Simulation summary

With r²SCAN+rVV10, we obtain for the (1 0 1) surface of Sr-Ca compound Sr8Ca [I4/mmm, #139] (10.6 Å film) a surface energy γ of 0.50 J/m².